PBE0-D3(BJ)//ωB97X-D3(BJ) gives the gas-phase addition MoOCl4 + HI → Mo(OH)Cl4I (remark: not checked against measurements) an activation enthalpy at 298 K (from separated reactants, singlet path) of 93.5 kJ/mol.
LAK predicts that Pt7Cu (No. 225) (r2SCAN-optimized geometry) has a ballistic conductance per area (across the (001) plane) of 1.47 ×10¹⁵ S/m², a ballistic conductance per area (across the (110) plane) of 1.46 ×10¹⁵ S/m² and a ballistic conductance per area (across the (111) plane) of 1.38 ×10¹⁵ S/m².
r2SCAN meta-GGA gives an O atom (bonded to 2 In and 1 Ga; 3.63 Å from the defect) at an O vacancy (charge 0; the missing O was bonded to 3 In; nearest metals In at 1.9 Å, In at 2.0 Å, In at 3.0 Å, Zn at 3.3 Å and In at 3.6 Å) in amorphous InGaZnO4 of low density (4.75 g/cm³) (remark: not checked against measurements; a learned potential made the glass; with the core hole its sign may differ) an initial-state O 1s binding-energy shift (relative to its element's mean in the defect-free film) of -0.17 eV and an initial-state O 1s binding-energy shift (relative to the same atom without the defect) of -0.16 eV.
DFT (PBEsol) gives lanthanum-doped wurtzite GaN (8.33% of cation sites) ((0001) film, εxx = εyy = -1%, single SQS cell (Ga44La4N48)) (remark: not checked against measurements) a longitudinal sound speed along c at open circuit of 7.31 km/s.